First-principles data

| Formula | Symmetry | Case | Theory | DOS within ~0.2 eV of E_F [states/eV per atom] |
|---|---|---|---|---|
| ScNi2Si | P63/mmc | - | r2SCAN-L | 0.513 |
| InAl2AsBi2 | P3m1 | on the lattice of InAl2AsSb2 | GGA-PBEsol | 0.108 |